DFT results

Formula  Space group  Method  Remark  Energy of formation [eV/atom]
Hf2MoSe4Te2  P-6m2  HSE06  doubtful: it includes the strain energy of another functional's geometry  -1.00